Calculated properties

Crystal & Symmetry & Functional & Result \\
\hline
CsTlHfF6 & P312 & HSE06 & calculated band gap 6.24 eV \\
NaTlHfF$_{6}$ & P-31c, #163 & r2SCAN shifted to the HSE06 gap & refractive index at long wavelengths 1.51; electronic permittivity 2.28; refractive index at 589 nm 1.53; birefringence at long wavelengths 0.002; birefringence at 589 nm 0.002; Abbe number 48 \\